Simulation summary

With HSE06 on r2SCAN+rVV10 geometries, we obtain for wurtzite Al0.67Sc0.33N co-doped with Zn (8.33% of cation sites) and Ti (8.33% of cation sites) (relaxed lattice parameters and positions (zero stress), one Al24Sc16Ti4Zn4N48 SQS, no configurational averaging) (remark: this method missed its lab check) a theoretical band gap (counting any defect levels) of 2.9 eV.

With DFT-r2SCAN, we obtain for Ga replacing Hf at the metal-centered coherent twin boundary (cations on the twin plane), (111), in HfN (Fm-3m, cubic) a Bader charge of Ga (on the site nearest the fault plane) of 0.38 e, a distance from Ga to its nearest atom (on the site nearest the fault plane) of 2.477 Å, a Bader charge of Ga (far from the fault) of 1.59 e, a distance from Ga to its nearest atom (far from the fault) of 2.174 Å and a relaxation volume (far from the fault) of -2.3 Å³.

Calculations on the Mg_Hf-Ti_Hf complex in monoclinic HfO2 (P21/c, monoclinic) (M_tot = 1 μ_B at q = -1, M_tot = 0 μ_B at q = -2) with DFT-HSE06 (remark: one charge is never the lowest (negative U); such values missed their lab check) yield an effective phonon energy (charge -1, along the -1/-2 configuration coordinate) of 28 meV, a relaxation energy (charge -2, from the geometry of charge -1) of 1.42 eV, a Huang Rhys factor (charge -2, from the geometry of charge -1) of 39, an effective phonon energy (charge -2, along the -1/-2 configuration coordinate) of 32 meV and an emission width at 0 K (electron capture at charge -1) of 0.57 eV.

Calculations on the reaction SiHCl3* → SiHCl2* + Cl* on Ni/Si-terminated NiSi(111) precovered with 0.6 iPr-dad per nm² (1.54 nm² cell, iPr-dad: 1,4-diisopropyl-1,4-diazabutadiene) with RPBE//rev-vdW-DF2 (remark: the path may rise further; only an estimate, as no saddle converged; the reactant is unbound in this method, so this means little) yield an activation barrier from the adsorbed reactant of 0.57 eV.

With harmonic transition-state theory on optB88-vdW//rev-vdW-DF2, we obtain for the reaction CH3C* → CH2C* + H* on Al-terminated Ni2Al3(10-11) (remark: the same calculation in rev-vdW-DF2 missed its lab check on barriers) a log10 of the forward rate constant in s⁻¹ (200 °C) of 0.4, a log10 of the forward rate constant in s⁻¹ (300 °C) of 2.5, a log10 of the forward rate constant in s⁻¹ (400 °C) of 4.0 and a log10 of the backward rate constant in s⁻¹ (300 °C, per site at unit coverages) of 4.4.

Calculations on the etch step (*O)3Si(OH) + HF(g) + H2O(g) → (*O)2SiF(OH) + *OH + H2O(g) (HF breaking the Si-O back bond, with H2O as the proton's relay) on α-quartz SiO2(10-10) with 7.6 vicinal silanols per nm² (1.31 nm² cell) with r2SCAN+rVV10 (remark: not checked against measurements; a better way to the gas may need less) yield a desorption energy of the gaseous product of 0.54 eV.

Calculations on an O atom (bonded to 3 Ga and 1 Zn at 1.86 to 2.20 Å) in amorphous Ga-Zn oxide (Ga:Zn = 5:1) (defect-free, quenched sample 3) with HSE06 on r2SCAN geometries (remark: such values missed their lab check; a learned potential made the glass) yield a quadrupole coupling C_Q of ¹⁷O of 3.43 MHz.

With B3LYP-D4/C-PCM, we obtain for the first transition state in the aqueous cleavage of the Si-Si bond of SiH-Si under the dimer of a nine-atom cage cut from Si(100) and capped with H (a cluster model of silicon) by HF2⁻ (3 further explicit waters, etchant at 1 mol/L, associative path; at this point: Si-F forms and 2 H transfers) a Si-Si distance (bond to the leaving group) of 2.504 Å, a magnitude of the imaginary frequency of 41 cm-1, a Si-F distance (forming bond) of 1.814 Å and an angle between the forming bond and the bond to the leaving group of 176 degrees.

Calculations on an In atom (neighbours O at 2.11, 2.16, 2.21 and 2.23 Å; nearest metal Zn at 2.86 Å; 3.44 Å from the defect) with the most spin in its sphere at an O vacancy holding one H (charge 0; as H on metal; the missing O was bonded to 1 In and 2 Ga; nearest metals Ga at 1.7 Å, Ga at 1.7 Å, Zn at 2.9 Å, In at 3.4 Å and Zn at 3.5 Å) in non-crystalline InGaZnO4 formed by cooling at 270 kelvin per picosecond with DFT-r2SCAN (remark: a learned potential made the glass; this form is never the stable one in HSE06) yield a net s spin on the atom (in its PAW sphere) of 0.119 electrons, a net p spin on the atom (in its PAW sphere) of 0.070 electrons and a net d spin on the atom (in its PAW sphere) of 0.009 electrons.

With DFT-r2SCAN, we obtain for Ta at the coincidence interface of Ir(111) with cubic (3C) SiC(111) terminated by Si (area per solute 0.77 nm², supercell with 4:3 surface cells, rotation angle 30°, in-plane strains in SiC of 1.9% and 1.9%) (remark: this method missed its lab check; an idealized interface, with no sites tried inside the SiC; the conductor would break within itself first) a Rice-Wang change in the work of separation per solute atom (negative if embrittling) (solute on the Ir fracture surface) of -0.29 eV and a change in the work of separation per area (solute on the Ir fracture surface) of -0.06 J/m².

Calculations on an O atom (bonded to 2 Ga and 1 Zn; 2.63 Å from the defect) at an O vacancy holding one H (charge -1; as H on metal; the missing O was bonded to 3 Ga; nearest metals Ga at 1.5 Å, Ga at 1.7 Å, Ga at 2.1 Å, Zn at 3.6 Å and Ga at 3.6 Å) in amorphous Ga-Zn oxide (Ga:Zn = 2:1) with DFT-r2SCAN (remark: not checked against measurements; a learned potential made the glass; metals trap two of the electrons; without the cell's charged background, about 0.2 eV higher per unit of positive charge; with the core hole its sign may differ) yield an initial-state O 1s binding-energy shift (relative to its element's mean in the defect-free film) of -0.01 eV and an initial-state O 1s binding-energy shift (relative to the same atom without the defect) of -0.22 eV.

Calculations on the post-reaction complex for the gas-phase ligand metathesis RhCl(CO)2 + BBr3 → RhBr(CO)2 + BBr2Cl (2S+1 = 1) with ωB97X-D3(BJ) yield a Rh-Cl distance (bond that the reaction breaks) of 4.51 Å, a Rh-Cl Mayer bond order (bond that the reaction breaks) of 0.00, a B-Br distance (bond that the reaction breaks) of 2.10 Å, a B-Br Mayer bond order (bond that the reaction breaks) of 0.84, a Rh-Br distance (bond that the reaction forms) of 2.48 Å and a Rh-Br Mayer bond order (bond that the reaction forms) of 0.55.

With DFT-HSE06, we obtain for the point defect P_S in zinc-blende ZnS (F-43m, cubic) (remark: not checked against measurements) a highest stable charge of 1 e and a lowest stable charge of -1 e.

Calculations on the band of the N-H stretch of hydrogen-bonded NH bonded to three Al (one mode per cell) at the reacting site after the step N-H* + N-Hf(NH2)3* → (N)2Hf(NH2)2* + NH3 (earlier: HfCl4 binds at N-H and loses Cl as HCl, then NH3 replaces the grafted group's Cl with NH2, releasing HCl (three times)) on (10-10) surface of AlN with one NH2 group bonded to each outermost aluminum and one hydrogen atom to each outermost nitrogen (0.9 nm² supercell) with DFT-PBEsol (remark: the product may have lower forms) yield a mean length of the stretching bonds of 1.053 Å.

Calculations on the reaction Hf(py)* + pyridine(g) → Hf(py)2* (py = pyridine) at a top Hf atom (originally bonded to 6 F; already out on the surface, 6.3 Å from its lattice site) on fluorinated (-111) surface of monoclinic HfO2 with 18.3 F atoms per nm² (reconstructed surface, 1.31 nm² cell) with rev-vdW-DF2//r2SCAN+rVV10 (remark: not checked against measurements; crowded by its periodic images; the surface has many rebuilt forms, and lower ones may exist; the surface is metastable, as it has a lower form) yield a reaction energy of the ligand's uptake of -1.67 eV.

Calculations on Ru at the coherent interface of Rh(111) with Ru(0001) (one solute atom per 0.75 nm², matched at 1:1 surface cells, rotated by 0°, Ru strained by -0.6% and -0.6%) with RPBE (remark: not checked against measurements; an idealized interface, with no sites tried inside the Ru) yield a segregation energy from a substitutional site in bulk Rh (negative if bound) (most stable site) of 0.01 eV.

Calculations on the reaction O-H* + InMe3 → O-InMe2* + CH4 (first ligand exchange) on amorphous Al2O3 with 7.2 OH per nm² (1.11 nm² cell) with r2SCAN+rVV10 (remark: not checked against measurements; one patch of a glass that a learned potential made) yield an adsorption energy before reaction (negative if bound) of -1.30 eV, a reaction energy (from the separated reactants to the separated products) of -2.38 eV, a reaction energy (from the separated reactants to the adsorbed products, before desorption) of -2.58 eV and a desorption energy of the gaseous product of 0.20 eV.

Calculations on an O atom (bonded to 3 Ga; 3.61 Å from the defect) at interstitial H (charge +1; as a hydroxyl; nearest metals Ga at 2.4 Å, Ga at 2.7 Å, Ga at 3.1 Å, Ga at 3.3 Å and Ga at 3.3 Å) in a-Ga2O3 with DFT-r2SCAN (remark: not checked against measurements; a learned potential made the glass; without the cell's charged background, about 0.2 eV higher per unit of positive charge; with the core hole its sign may differ) yield an initial-state O 1s binding-energy shift (relative to its element's mean in the defect-free film) of 0.59 eV and an initial-state O 1s binding-energy shift (relative to the same atom without the defect) of 0.20 eV.

With PBE0-D4//rev-vdW-DF2, we obtain for gaseous InC4H12Sb in the saturated vapor over solid In3(C2H6Sb)3(Me)6 (C2H6Sb has SMILES [CH3][Sb-][CH3]) (molecular solid, space group: P21/c, formula units per primitive cell: 4) (remark: the same calculation in rev-vdW-DF2 missed its lab check on differences between like compounds; melting and decomposition are ignored; this method overstates metal-organics' vapor pressures, on average over tenfold; a very soft mode may overstate the entropy and pressure) a mole fraction (at the temperature where the vapor pressure is 1 Torr) of 1.1e-05.

With HSE06 on r2SCAN geometries, we obtain for an Ir atom inserted into amorphous Zn2SiO4 (net charge 0, mean of the cells) (remark: not checked against measurements; a learned potential made the glass; charge or spin leaves the guest in some cells; an electronic state is unsure) a barrier to migrate 10 Å from its lowest site of 2.51 eV.

Calculations on the etch step CF4(g) → CF3 (on 2 Zr) + F (on 1 Zr) (CF4 breaking its C-F bond) on bare ZrN(100) (1.36 nm² cell) with transition-state theory on rev-vdW-DF2//r2SCAN+rVV10 (remark: not checked against measurements; its electronic state is in doubt) yield a log10 of the rate of crossing the barrier in s⁻¹ (from the gas at 1 Torr, per free site, 25 °C) of -2.6, a log10 of the rate of crossing the barrier in s⁻¹ (from the gas at 1 Torr, per free site, 250 °C) of -0.1, a log10 of the rate of crossing the barrier in s⁻¹ (from the gas at 1 Torr, per free site, 600 °C) of 1.5, a log10 of the rate constant of crossing the barrier in s⁻¹ (from the adsorbed state, 25 °C) of 4.8 and a log10 of the rate constant of crossing the barrier in s⁻¹ (from the adsorbed state, 250 °C) of 8.4.

With rev-vdW-DF2, we obtain for the surface reaction (CH3)2NNH2* → CH3N(CH2)NH2* + H* over Ru(0001) at a Me-amd coverage of 3.1 per nm² (1.59 nm² cell, Me-amd: N,N'-dimethylacetamidinate) (remark: this method missed its lab check on clean surfaces' barriers; the clean surface's cell may differ in width) an energy of the transition state less that on the clean surface, both relative to the gas of 1.47 eV.

With B3LYP-D4/C-PCM, we obtain for the third intermediate in the aqueous cleavage of the Si-Ge bond of SiH2(GeH3)-GeH3 (a cluster model of SiGe) by F⁻ with NH4⁺ (3 further explicit waters, etchant at 1 mol/L, its parts already together, associative path; at this point: with the bond broken and a new group on the center) a Si-Ge distance (bond to the leaving group) of 4.464 Å.

Calculations on SiH3Cl(ads) → SiH2Cl(ads) + H(ads) on MoSi2(112) (tetragonal, Si termination, I precoverage 5.6 nm⁻²) (1.24 nm² surface supercell) with optB88-vdW//rev-vdW-DF2 (remark: the same calculation in rev-vdW-DF2 missed its lab check on clean surfaces' barriers; the surface itself rearranges; the layer rearranges into a higher form than its reference, and a lower one may exist; the search may have missed a lower arrangement of the layer; it binds differently on the clean surface) yield an energy of the transition state less that on the clean surface, both relative to the gas of 0.95 eV.

Calculations on an O atom (bonded to 3 In at 2.04 to 2.28 Å) in amorphous In-Zn mixed oxide with a molar In-to-Zn ratio of 5:1 (quenched sample no. 6, free of defects) with HSE06 on r2SCAN geometries (remark: such values missed their lab check; a learned potential made the glass) yield a quadrupole coupling C_Q of ¹⁷O of 5.25 MHz.

Calculations on the etch step (*N)Si(OH)3 + H2O(g) + H2O(g) → *NH + H2O(g) + Si(OH)4(g) (H2O breaking the last Si-N back bond, with a second H2O as the proton's relay; once the site has reacted with 2 H2O; the site also has a dative bond to *NH2) on β-Si3N4(10-10) with NH2 and NH coverages of 4.5 and 4.5 nm⁻² (1.32 nm² supercell) with r2SCAN+rVV10 yield a highest occupied level of the slab (before the step, relative to vacuum) of -5.02 eV, a lowest unoccupied level of the slab (before the step, relative to vacuum) of -0.95 eV, a highest occupied level of the slab (after the step, with any gaseous product gone, relative to vacuum) of -4.72 eV and a lowest unoccupied level of the slab (after the step, with any gaseous product gone, relative to vacuum) of -0.70 eV.

With DFT-PBEsol, we obtain for Nb diffusion in bulk Cu (remark: the same calculation in r2SCAN missed its lab check) an activation energy including any defect formation of 1.90 eV.

Calculations on the point defect Pt_i in zinc-blende GeSi (ordered approximant, zero net defect charge) with PBEsol (partly with r2SCAN force constants) + T-matrix and Boltzmann transport (remark: the same calculation in r2SCAN missed its lab check; may not be converged in the phonon mesh; from a small supercell, whose images affect the defect strongly; the real, disordered material conducts heat much less well; rough, as an atom is too loosely held to be harmonic) yield a lattice thermal conductivity at 300 K (1e17 defects/cm³) of 107 W/(m K), a lattice thermal conductivity at 300 K (1e18 defects/cm³) of 94.7 W/(m K), a lattice thermal conductivity at 300 K (1e19 defects/cm³) of 64.4 W/(m K) and a lattice thermal conductivity at 300 K (1e20 defects/cm³) of 26.2 W/(m K).

With optB88-vdW on rev-vdW-DF2 geometries, we obtain for an ordered monolayer of the carboxylic acid C12H22O2 (R-COOH → RCOO* + ½ H2, R = undec-10-enyl) on pristine (111) facet of Rh (packing density 5.36 molecules/nm², 1 per supercell) (remark: this kind of calculation missed its lab check; such changes were mostly too negative; noisy by about 0.05 eV) a change in work function on coating of -1.33 eV.

With DFT-HSE06, we obtain for the F_O-V_Hf complex in hafnon (HfSiO4) (charge 0, spin 1/2, about C1 symmetry, nucleus: O with 1 Si at 1.63 Å and 2 Hf at 2.11 to 2.28 Å, 2.82 Å from the atom with the most spin) (remark: this charge is never the stable one) a net p spin on the atom (in its PAW sphere) of 0.019 electrons.

Calculations on the Ca_Zr-Cl_O complex in monoclinic ZrO2 (P21/c, monoclinic) (charge -2, spin 1/2, on the O site with 3 Zr at a mean 2.09 Å, about C1 symmetry, nucleus: Zr with 7 O at 2.06 to 2.29 Å, 5.56 Å from the atom with the most spin) with r2SCAN on HSE06 geometries yield a net spin on the atom (in its Voronoi cell) of 0.007 electrons.

Calculations on an In atom (bonded to 4 O; 3.80 Å from the defect) at an O vacancy (charge 0; the missing O was bonded to 3 In; nearest metals In at 1.6 Å, In at 2.0 Å, In at 2.1 Å, Zn at 3.6 Å and Zn at 3.6 Å) in amorphous In-Zn mixed oxide with a molar In-to-Zn ratio of 2:1 with LAK on r2SCAN geometries (remark: such values missed their lab check, which had only other elements; a learned potential made the glass) yield a quadrupole coupling C_Q of ¹¹⁵In of 181 MHz.